NH(ads) → H(ads) + N(ads) on Rh(111) at 4.0 nm⁻² C precoverage, in-plane cell area 1.01 nm² / RPBE//rev-vdW-DF2 (remark: the layer rearranges into a higher form than its reference, and a lower one may exist) / activation barrier from the adsorbed reactant: 1.24 eV
the reaction CH3CH2CH2* → CH3CHCH2* + H* on Si-terminated NiSi2(111) / optB88-vdW//rev-vdW-DF2 (remark: the same calculation in rev-vdW-DF2 missed its lab check) / activation barrier from the adsorbed reactant: 1.54 eV
Al(CH₃)F₂* → AlF₂* + CH₃* on Al/Ir-terminated IrAl(110) / rev-vdW-DF2 (remark: this method missed its lab check; an earlier saddle may be higher; only an estimate, as no saddle converged) / activation barrier from the adsorbed reactant: 0.19 eV / energy of the transition state relative to the gas-phase reactant: -1.85 eV
Co(CO)(NO)* → Co(NO)* + CO* on Co/Si-terminated CoSi₂(110) / rev-vdW-DF2 (remark: this method missed its lab check; the surface itself rearranges; the saddle is mainly another motion than the bond's breaking) / activation barrier from the adsorbed reactant: 0.12 eV
Ta(NH)Cl₅* dissociation into TaCl₅* + NH* on the nitrogen-terminated (101̄1) surface of ε-TaN / r²SCAN+rVV10//rev-vdW-DF2 (remark: the same calculation in rev-vdW-DF2 missed its lab check; further bonds break past the saddle) / activation barrier from the adsorbed reactant: 1.80 eV
Al(CH₃)₃F* dissociation to Al(CH₃)₃* + F* at the (321) surface of molybdenum / r²SCAN+rVV10//rev-vdW-DF2 (remark: the same calculation in rev-vdW-DF2 missed its lab check; a bond is so stretched that an adsorbate may be little more than its pieces; only an estimate, as no saddle converged) / activation barrier from the adsorbed reactant: 0.36 eV
F transfer from adsorbed SiHF₂ to the Mo/Si-terminated tetragonal MoSi₂(110) surface to give SiHF* and F* / RPBE//rev-vdW-DF2 / activation barrier from the adsorbed reactant: 0.68 eV
RhCl* → Rh* + Cl* dissociation on Si-terminated RhSi(011) (MnP type, axes b < a < c) / RPBE//rev-vdW-DF2 / activation barrier from the adsorbed reactant: 0.24 eV
the reaction ScCl3* → ScCl2* + Cl* on Al/Sc-terminated Al3Sc(111) precovered with 10.3 H per nm², 1.16 nm² cell / rev-vdW-DF2 (remark: this method missed its lab check on clean surfaces' barriers; the barrier may be far too high, as the path may not begin at the reactant's lowest pose; the layer rearranges into a higher form than its reference, and a lower one may exist) / activation barrier from the adsorbed reactant: 0.82 eV / energy of the transition state relative to the gas-phase reactant: -1.61 eV / energy of the transition state less that on the clean surface, both relative to the gas: 0.67 eV
elementary step cyclo[CH(SiH₃)CHCHCHCH]* → cyclo[CH(SiH₂)CHCHCHCH]* + H* over Si-terminated PtSi(011) (lattice parameters b < a < c) / RPBE//rev-vdW-DF2 (remark: DFT didn't follow the whole path) / activation barrier from the adsorbed reactant: 0.80 eV / energy of the transition state relative to the gas-phase reactant: -0.15 eV
ligand dissociation Zn(C₂H₅)(acac)* → acac* + Zn(C₂H₅)* on the (111) facet of Cu, acac: acetylacetonate / rev-vdW-DF2 (remark: this method missed its lab check) / activation barrier from the adsorbed reactant: 0.29 eV / energy of the transition state relative to the gas-phase reactant: -0.90 eV
the reaction Ru(C2H5)Cp(CO)2* → Ru(C2H4)Cp(CO)2* + H* on Ru(0001) precovered with 5.0 C2H5 per nm², 1.59 nm² cell / optB88-vdW//rev-vdW-DF2 (remark: the same calculation in rev-vdW-DF2 missed its lab check on clean surfaces' barriers; the layer rearranges into a higher form than its reference, and a lower one may exist; the search may have missed a lower arrangement of the layer) / activation barrier from the adsorbed reactant: 1.27 eV / energy of the transition state relative to the gas-phase reactant: -0.10 eV
Al(N(CH₃)₂)Br* → AlBr* + N(CH₃)₂* on the Al-terminated Al₃Ta(110) surface / optB88-vdW//rev-vdW-DF2 (remark: the same calculation in rev-vdW-DF2 missed its lab check) / activation barrier from the adsorbed reactant: 1.14 eV
surface decomposition of CH₃CH₂CH* to CH₃CH₂C* + H* on the Si termination of TaSi₂(101̄2) / rev-vdW-DF2 (remark: this method missed its lab check) / activation barrier from the adsorbed reactant: 0.41 eV
MoO(NH₂)Cl₃* rearrangement to MoO(HCl)(NH)Cl₂* over Mo/N-terminated β-Mo₂N(001) / r²SCAN+rVV10//rev-vdW-DF2 (remark: the same calculation in rev-vdW-DF2 missed its lab check; only an estimate, as no saddle converged) / activation barrier from the adsorbed reactant: 1.56 eV
the reaction SiBrCl* → SiCl* + Br* on Si/Ti-terminated C54-TiSi2(131) (axes a < b < c) / optB88-vdW//rev-vdW-DF2 (remark: the same calculation in rev-vdW-DF2 missed its lab check; further bonds break past the saddle; the top lies below the separated reactants or products) / activation barrier from the adsorbed reactant: -0.01 eV